With LDA, we obtain for trigonal V5Nb in No. 164 a mean density of states in a window of roughly ±0.2 eV centred on E_F of 1.662 states/eV per atom.

With AM05, we obtain for MnAu2Ga in Fm-3m (on the lattice of MnRh2Ga) a mean density of states in a window of roughly ±0.2 eV centred on E_F of 0.330 states/eV per atom, an average electron speed at the Fermi level of 8.527 10⁵ m/s, a DOS spin polarization near E_F of -10.73 % and a maximum local spin moment of 3.409 μB.